crystal  system  method  mean static relative permittivity at constant strain  minimum principal value of the static relative permittivity tensor at fixed strain  intermediate principal clamped static permittivity ε^S  highest principal static relative permittivity at constant strain
aluminum and tantalum co-doped HfO₂, monoclinic P21/c polymorph, 12.5% and 12.5% of cation sites respectively  0 GPa, Hf₂₄Al₄Ta₄O₆₄ quasirandom supercell, single configuration  r2SCAN  19.1  16.1  19.7  21.5